An O atom (bonded to 2 In and 2 Zn at 1.95 to 2.28 Å) in low-density a-InGaZnO$_{4}$ (ρ = 5.53 g/cm³) (sample 8, generated by quenching, no defect introduced) was studied in HSE06 on r²SCAN geometries (remark: such values missed their lab check; a learned potential made the glass), where its ¹⁷O NMR quadrupolar coupling parameter C_Q equals 3.16 MHz.